r²SCAN+U gives triclinic Na$_{8}$SrCaFe$_{6}$P$_{8}$O$_{32}$ in P$\bar{1}$ an E$_{f}$ of -2.45 eV per atom. DFT-r2SCAN predicts that monoclinic Y$_{4}$Ba$_{4}$K$_{8}$Se$_{11}$SI$_{3}$Br in P2$_{1}$/m has a net magnetic moment μ of 0.00 μ_B/atom.